Calculated properties

Q: What does RPBE//rev-vdW-DF2 give for CH3O adsorbed on Ru(0001) precovered with 1.3 (EtCp) per nm² (1.59 nm² cell) (remark: the same calculation in rev-vdW-DF2 missed its lab check on clean surfaces)?
A: The formation energy referenced to gas-phase CH₄, H₂O and H₂ is 1.44 eV.

Task: estimate the r²SCAN+rVV10//rev-vdW-DF2 result for SiF₃* on Si-terminated CoSi₂(111) (remark: the same calculation in rev-vdW-DF2 missed its lab check).
Answer: formation energy referenced to gas-phase HF, SiH₄ and H₂ -5.14 eV

Task: estimate the HISS result for interstitial H near the interface of nitrided SiO2 on the polar faces of 4H-SiC (1.2 Å into the amorphous SiO2 from interface 2, the C face, (000-1), of 4H-SiC against nitrided SiO2, bonded to 1 N at charge +1, bonded to 1 C at charge -1, Fermi level at the VBM of 4H-SiC, against H2 molecules) (remark: one site in one model; probably a metastable form; not checked against measurements).
Answer: defect formation energy in charge state -1 1.89 eV

Task: estimate the DFT-r2SCAN result for fluorine interstitial in a-Ga₂O₃ (site where it relaxes to a fluoride ion in charge state -1, F coordinated to two Ga atoms at 1.95 and 1.98 Å, EF at the CBM, relative to ½F₂) (remark: a learned potential made the glass; not checked against measurements; one site in one model).
Answer: formation energy in charge state -1 -3.78 eV

Task: estimate the r²SCAN+rVV10//rev-vdW-DF2 result for Ti(CH3)CpCl2 adsorbed on Al-terminated Al3Ti(110) (remark: the same calculation in rev-vdW-DF2 missed its lab check).
Answer: formation energy relative to Ti(s), CH₄(g), HCl(g) and H₂(g) 2.45 eV

Q: What does rev-vdW-DF2 give for Si-terminated hexagonal MoSi₂(10-11) with adsorbed SiBrCl₂ (remark: this method missed its lab check)?
A: The formation energy with HCl(g), SiH₄(g), HBr(g) and H₂(g) as reference species is -3.09 eV.

Q: What does RPBE//rev-vdW-DF2 give for OH adsorbed on O-precovered Mo(110) with 8.0 O atoms per nm² (surface cell area 1.12 nm²) (remark: the same calculation in rev-vdW-DF2 missed its lab check on clean surfaces)?
A: The formation energy w.r.t. H₂O(g) + H₂(g) is -0.59 eV and the ΔΔE_ads vs. clean surface (positive = weaker binding) is 0.29 eV.

Q: What does RPBE//rev-vdW-DF2 give for CCN adspecies on the Si termination of tetragonal WSi₂(112) (remark: the same calculation in rev-vdW-DF2 missed its lab check)?
A: The formation energy referenced to gas-phase CH₄, NH₃ and H₂ is 4.27 eV.

Q: What does optB88-vdW//rev-vdW-DF2 give for CH₃C(C)CH_ads on iridium (111) (remark: the same calculation in rev-vdW-DF2 missed its lab check)?
A: The formation energy w.r.t. CH₄(g) + H₂(g) is 3.36 eV.

Task: estimate the r²SCAN+rVV10//rev-vdW-DF2 result for atomic P adsorbed on Rh(111) (remark: the same calculation in rev-vdW-DF2 missed its lab check; the slab's lower magnetic state isn't used).
Answer: formation energy w.r.t. PH₃(g) + H₂(g) -2.42 eV

Q: What does HISS give for interstitial O near the interface of amorphous HfO2 on amorphous InGaZn4O7 (4.3 Å into the amorphous HfO2 from interface 1, bonded to 2 Hf + 1 O at charge +2, bonded to 3 Hf at charge -2, Fermi level at the VBM of amorphous InGaZn4O7, against O2 molecules) (remark: one site in one model; not checked against measurements)?
A: The defect formation energy in charge state 0 is 0.07 eV.

Q: What does DFT-HSE06 give for a peroxide center from intrinsic hole trapping (q = +2) in amorphous indium-gallium-zinc oxide with a metal atom ratio of 1:4:1 (on atoms within a few Å of an O site at the top of the valence band, originally bonded to Ga at 1.84 Å, Zn at 2.04 Å, Ga at 2.18 Å, In at 2.27 Å, Fermi level at the conduction band minimum, against the perfect film) (remark: a learned potential made the glass; not checked against measurements, and a related check on crystals missed; one site in one model; includes a lasting rearrangement of the glass)?
A: The formation energy in charge state +2 is 3.65 eV.

Q: What does DFT-r2SCAN give for an interstitial N₂ molecule in a-InGaZnO of composition In:Ga:Zn = 3:2:1 (mean of sites neighboring voids, εF at the CBM, chemical potential set by N₂ gas) (remark: a learned potential made the glass; not checked against measurements; without dispersion)?
A: The formation energy in charge state 0 is 1.17 eV.

Q: What does DFT-HSE06 give for molecular N₂ at an interstitial site in a-In-Zn-O (In:Zn atomic ratio 1:5) (mean of sites neighboring voids, εF at the CBM, chemical potential set by N₂ gas) (remark: a learned potential made the glass; not checked against measurements; without dispersion)?
A: The formation energy in charge state 0 is 1.93 eV.

Q: What does DD-PBE0 give for fluorine interstitial (F_i) in amorphous In-Ga oxide with In:Ga = 1:2 (fluoride site in the -1 state, F–cation distances 1.95 Å (Ga) and 2.11 Å (In), EF at the CB edge, ref. ½F₂) (remark: a learned potential made the glass; not checked against measurements; one site in one model)?
A: The formation energy in charge state -1 is -4.12 eV.

Task: estimate the optB88-vdW//rev-vdW-DF2 result for CH₃NCH₂O_ads on copper (111) (remark: the same calculation in rev-vdW-DF2 missed its lab check).
Answer: formation energy with CH₄(g), NH₃(g), H₂O(g) and H₂(g) as reference species 2.63 eV